| compound | space group | system | functional | remark | isotropic ⁴⁷Ti hyperfine coupling a [MHz] | axial ⁴⁷Ti hyperfine coupling b (A∥ = a + 2b) [MHz] |
|---|---|---|---|---|---|---|
| rutile TiO2 | P42/mnm | Tc on Ti's site, charge 0, spin 3/2, about D2h symmetry, nucleus: Ti with 6 O at 1.92 to 1.99 Å, 3.57 Å from the atom with the most spin, mean of 4 alike | HSE06 | hardly checked against measurements for such a metal | -0.86 | -0.20 |